DFT results

At the the study of doping limits (r²SCAN+rVV10, against HSE06's band edges) level, ordered CdSnSb0.5P1.5 (C2, #5) shows an n-type doping limit (E_CBM − EF) of -0.31 eV and a p-type doping limit relative to the valence band maximum of 0.07 eV.